Compound & Symmetry & Case & Theory & Calculated energy band gap [eV] \\
\hline
GeSi3O8 & C2/m & - & HSE06 & 6.10 \\
Cd6SeS2Te3 & P31m & - & HSE06 & 0.95 \\
WMoS₃Se & #156 & (0001)-plane biaxial strain: +1.6%, cell clamped out of plane & PBE+D3(BJ) & 0.17 \\
ZnSiN2 & P-6m2 & at 1.5 GPa & rev-vdW-DF2 & 0.00 \\